Task: estimate the GGA-PBEsol result for SnGe [Amm2] (under uniaxial strain of -1.5% in the [100] direction).
Answer: electronic density of states near the Fermi level (within about 0.2 eV) 0.387 states/eV per atom and stress along the uniaxial loading direction (positive for tension) -1.604 GPa

Q: What does vdW-DF-cx give for Nb₃Ni₄ [I4/mmm] (under biaxial strain of +1.5% in the (110) plane)?
A: The electronic density of states near the Fermi level (within about 0.2 eV) is 0.706 states/eV per atom.

Task: estimate the HSE06 hybrid DFT result for Hg₅Al₂ [I4/mmm] (at p = 2.5 GPa).
Answer: electronic density of states near the Fermi level (within about 0.2 eV) 0.311 states/eV per atom

Q: What does GGA-PBEsol give for ZrMo₂SiC₄ [P3m1] (under biaxial strain of -0.5% in the (112̄0) plane)?
A: The electronic density of states near the Fermi level (within about 0.2 eV) is 0.338 states/eV per atom, the elastic strain energy is 0.582 meV per atom and the ⟨σ∥⟩ (tension positive) is -1.401 GPa.

Task: estimate the LDA (VWN) result for Ru7Co [Fm-3m].
Answer: electronic density of states near the Fermi level (within about 0.2 eV) 1.072 states/eV per atom

Q: What does r2SCAN+rVV10 give for Ge₃Si₄C₃ [Cm] (at p = 12 GPa) (remark: doubtful: the k-mesh, or the interpolation on it, may be too coarse)?
A: The electronic density of states near the Fermi level (within about 0.2 eV) is 0.117 states/eV per atom.

Task: estimate the r2SCAN+rVV10 result for NCl [Fm3̄m].
Answer: electronic density of states near the Fermi level (within about 0.2 eV) 0.516 states/eV per atom, Fermi-surface average of vF 12.09 10⁵ m/s and energy per atom referenced to the P1̄ structure 2510 meV per atom

Task: estimate the GGA-PBEsol result for MnPtCo3Ni3 [Amm2] (+1.5% biaxial strain in the (010) plane, other dimensions held).
Answer: electronic density of states near the Fermi level (within about 0.2 eV) 1.176 states/eV per atom, spin polarisation of the electronic states near the Fermi level -37.52 %, highest spin moment of any atom 3.026 Bohr magnetons, elastic strain energy 6.256 meV per atom and ⟨σ∥⟩ (tension positive) 6.153 GPa

Q: What does rev-vdW-DF2 give for Sn₃S₂Te₄ [P3m1] (in the unit cell of Zr₃S₂Te₄)?
A: The electronic density of states near the Fermi level (within about 0.2 eV) is 0.584 states/eV per atom.

Task: estimate the HISS result for Nb4Mo3Ni2 [P-3m1].
Answer: electronic density of states near the Fermi level (within about 0.2 eV) 0.582 states/eV per atom

Task: estimate the optB88-vdW result for TiMoReS₆ [Cm] (under uniaxial strain of +3.6% in the [100] direction).
Answer: electronic density of states near the Fermi level (within about 0.2 eV) 0.186 states/eV per atom

Q: What does DFT-LDA give for Nb3Ag [Pm-3n]?
A: The electronic density of states near the Fermi level (within about 0.2 eV) is 1.420 states/eV per atom.

Q: What does MS-B86bl give for NbBSe [R-3m]?
A: The electronic density of states near the Fermi level (within about 0.2 eV) is 0.225 states/eV per atom.

Task: estimate the r2SCAN meta-GGA result for Hf₂TaPdSi₄ [Pmm2].
Answer: electronic density of states near the Fermi level (within about 0.2 eV) 0.524 states/eV per atom

Task: estimate the r2SCAN meta-GGA result for Hf₅N₄ [I4/m] (remark: doubtful: the k-mesh, or the interpolation on it, may be too coarse).
Answer: electronic density of states near the Fermi level (within about 0.2 eV) 0.410 states/eV per atom

Q: What does r2SCAN meta-GGA give for NbIrCo₂ [Amm2] (under uniaxial strain of +1% in the [010] direction)?
A: The electronic density of states near the Fermi level (within about 0.2 eV) is 0.757 states/eV per atom, the elastic strain energy is 1.431 meV per atom and the stress along the uniaxial loading direction (positive for tension) is 3.666 GPa.